| Compound | Symmetry | Theory | Result |
|---|---|---|---|
| monoclinic WSb2O6 | P21 | DFT (r2SCAN) | average volume of tungsten atoms by Bader partitioning 8.9 Å³; average volume of antimony atoms by Bader partitioning 19.1 Å³; average volume of oxygen atoms by Bader partitioning 13.6 Å³ |
| LiTl2CuCl4 | Fddd | r2SCAN+rVV10 | electric field gradient (EFG) V_zz at copper nuclei -0.42 ×10²¹ V/m²; η of the EFG at Cu 0.06; Cu quadrupolar coupling constant C_Q (absolute value) 2.21 MHz; maximum copper nuclear quadrupole resonance (NQR) frequency 1.11 MHz; electric field gradient (EFG) V_zz at chlorine nuclei 6.80 ×10²¹ V/m²; η of the EFG at Cl 0.26 |
| orthorhombic ScIr6Ga5 | Immm | DFT (r2SCAN) | optical dielectric constant (real part, 633 nm) 6.6; ε_2 at 633 nm 18 |
| trigonal CsCrTeO6 | P312 | hybrid DFT (HSE06) | computed smallest direct gap 2.73 eV; computed E_gap with SO coupling 2.66 eV |
| orthorhombic SrAg2Ga6 | Immm | DFT (r2SCAN) | Ag 4d orbital occupancy per atom 9.7; silver 4d band centre (filled states only, Fermi level at zero) -5.31 eV; Ga 4s orbital occupancy per atom 1.1; gallium 4s band centre (filled states only, Fermi level at zero) -6.66 eV; Ga 4p orbital occupancy per atom 2.3; gallium 4p band centre (filled states only, Fermi level at zero) -3.24 eV |
| trigonal YCrIrO6 | P-31c | hybrid DFT (HSE06) | computed electronic band gap 1.35 eV |
| YFe4B | P6/mmm | DFT (r2SCAN) | second-order elastic constant C11 262 GPa; second-order elastic constant C12 86.0 GPa; second-order elastic constant C13 89.1 GPa; second-order elastic constant C33 294 GPa; second-order elastic constant C44 84.0 GPa |
| trigonal CaPdTeO6 | P-31c | DFT (r2SCAN) | average electron effective mass 5.00 mₑ |
| SrMo6S8 | R-3 | DFT (r2SCAN) | crystallographic density D_x 5.25 g cm⁻³ |
| PbMgCoF6 | P-31c | r2SCAN+U | average spin moment per Co atom including induced moments 3 μB |
| orthorhombic LaNi2Zn10 | Fmmm | DFT (r2SCAN) | compression modulus 97 GPa |
| Na3La2PuSe6 | C2/m | r2SCAN+rVV10 | minimum Pu–Se interatomic distance 2.94 Å; minimum La–Se interatomic distance 3.00 Å; minimum Na–Se interatomic distance 3.03 Å |